Simulation summary

| Compound | Space group | Theory | Remark | E_f [eV atom⁻¹] | experiment |
|---|---|---|---|---|---|
| L10 PdHg | - | MACE-MPA-0 (machine-learned potential) | - | -0.2 | formation enthalpy = -11.3 kcal/mol |
| NbGe₃ | Pm3̄n, cubic | PET-OMat-S (machine-learned potential) | - | 0.1 | - |
| MgSnZnO₃ | P3m1, trigonal | r2SCAN | - | -1.8 | - |
| ErHgSn | F4̄3m, cubic | SevenNet-0 (machine-learned potential) | - | -0.4 | - |
| La₃TiBi₂O₉ | Cmmm, orthorhombic | r2SCAN | - | -2.4 | - |
| AgPdCrF₆ | P3̄1c, trigonal | PBE+U | - | -2.0 | - |
| Li₅TiNAs₂ | P4/mmm, tetragonal | r2SCAN | - | -0.8 | - |
| Cu₃Zn | R3̄m, rhombohedral | PBEsol | doubtful: it includes the strain energy of another functional's geometry | 0.0 | Cu3Zn (phase not stated): formation enthalpy = -30.1 kJ/mol (298 K) |
| TaNb₃O₈ | Pmmm, orthorhombic | PBEsol | doubtful: it includes the strain energy of another functional's geometry | -2.6 | - |
| YSc2AlN4 | I4/mmm | PET-OMat-S (machine-learned potential) | - | -1.6 | - |
| In₂Ge₂O₇ | Fd3̄m, cubic | PBE | - | -1.6 | - |
| IrCoAl2 | Fm-3m | PBEsol | - | -0.8 | - |
| GaB₃N₃P | Cm, monoclinic | BLYP | doubtful: it includes the strain energy of another functional's geometry | -0.5 | - |
| NbWS₂Se₂ | Cm, monoclinic | PBE+D3(BJ) | - | -0.9 | - |
| ZnZr₂ | I4/mmm, tetragonal | LDA | - | -0.2 | - |
| CaScNH₂ | P6̄m2, hexagonal | PET-OMAD-S (machine-learned potential) | doubtful: it includes the strain energy of another functional's geometry | -0.6 | - |
| InGaAlN₃ | Cc, monoclinic | SevenNet-0+D3(BJ) (machine-learned potential) | - | -0.7 | - |
| FeZnPBr | Pm, monoclinic | PBE | - | -0.1 | - |
| Ni₃Si₂ | P6̄m2, hexagonal | PBEsol | - | -0.5 | Ni3Si2 (orthorhombic, Cmc21): formation enthalpy = -0.464 eV/atom (298 K) |
| LiLaSn₂O₆ | I4̄2m, tetragonal | PBEsol | - | -2.1 | - |
| Ta₄Si₃Ge | Pmmm, orthorhombic | TPSS | doubtful: it includes the strain energy of another functional's geometry | -0.2 | - |
| Hf₄N₃ | I4/mmm, tetragonal | PBEsol | - | -1.7 | - |
| Na2BaNBr | P4/mmm | PBEsol | - | -0.7 | - |
| PbLaFe₂O₆ | R32, rhombohedral | revTPSS | doubtful: it includes the strain energy of another functional's geometry | -1.8 | - |